m-HfO2, N_{i}–Ta_{Hf} pair, charge +1, spin 1/2, about C1 symmetry, nucleus: O with 2 Hf at 2.07 Å and 1 Ta at 2.09 Å, 2.61 Å from the atom with the most spin
functional: r2SCAN on HSE06 geometries
remark: this charge is never the stable one
integrated spin magnetization in the atom's Voronoi volume: 0.029 electrons

4H-CSi, Cl_{C}–B_{Si} pair, 4H polytype, charge +1, spin 1/2, on the hexagonal site of C and the quasi-cubic site of Si, about C1 symmetry, nucleus: Si with 4 C at 1.89 to 1.91 Å and 1 Si at 2.64 Å, 2.64 Å from the atom with the most spin
functional: PBEsol on HSE06 geometries
integrated spin magnetization in the atom's Voronoi volume: 0.048 electrons